Calculated properties

Compound, Case, Method, Remark, Em along [0 0 1] [eV]
wurtzite AlN, "lithium diffusing interstitially, charge state +1", HSE06, this method missed its lab check, 1.42